When a vacancy–Mg defect pair (V$_{\mathrm{O}}$–Mg$_{\mathrm{Zr}}$) in monoclinic ZrO$_2$ [P2$_1$/c, monoclinic] (charge -2, on the O site with 4 Zr at 2.15 to 2.27 Å, atom: Mg with 6 O at 2.02 to 2.43 Å, part of the defect) is calculated with r2SCAN ΔSCF (remark: such values missed their lab check, which had only other elements; the frozen core may make Mg's shifts 10 to 20% too large), the Mg 2p XPS chemical shift vs. Mg on the Zr site (q = -2) is -0.17 eV, the initial-state term of ΔE$_B$(Mg 2p) (reference: Mg on the Zr site, defect charge -2) is 0.02 eV and the final-state contribution to the Mg 2p core-level shift relative to Mg on the Zr site in charge state -2 is -0.19 eV.

We ran PBEsol ΔSCF on r2SCAN geometries on a Mg–B defect pair (Mg$_{\mathrm{B}}$–B$_{\mathrm{N}}$) in h-BN [P6$_3$/mmc, hexagonal] (at the measured lattice, charge +3, atom: Mg with 3 N at 2.11 to 2.19 Å and 4 B at 2.36 to 2.57 Å, part of the defect) (remark: such values missed their lab check, which had only other elements; the frozen core may make Mg's shifts 10 to 20% too large; less sure, as charge may have moved towards the hole) and found that its Mg 2p XPS chemical shift vs. Mg on the B site (q = -1) is 6.87 eV.

We ran PBEsol ΔSCF on r2SCAN geometries on Mg on In's site next to W on In's site in bixbyite In2O3 [Ia-3] (charge +2, on the In site with 6 O at 2.18 Å and the In site with 6 O at 2.13 to 2.23 Å, atom: Mg with 6 O at 2.04 to 2.51 Å, part of the defect) (remark: such values missed their lab check, which had only other elements; the frozen core may make Mg's shifts 10 to 20% too large) and found that its Mg 2p XPS chemical shift vs. Mg on the In site (q = -1) is 1.25 eV.

We ran HSE06 ΔSCF on r2SCAN geometries on an O–Mg defect pair (O$_{\mathrm{P}}$–Mg$_{\mathrm{Ga}}$) in zinc blende GaP [F$\bar{4}$3m, cubic] (charge 0, atom: Mg with 1 O at 2.10 Å and 3 P at 2.52 Å, part of the defect) (remark: such values missed their lab check, which had only other elements; one k-point can split like atoms by about 0.3 eV; the frozen core may make Mg's shifts 10 to 20% too large) and found that its Mg 2p XPS chemical shift vs. Mg on the Ga site (q = -1) is 1.34 eV.